DFT results

## ordered CsBr₀.₇₅I₀.₂₅ (Cmmm)
DFT-PBEsol results
effective mass of electrons: 0.36 m_e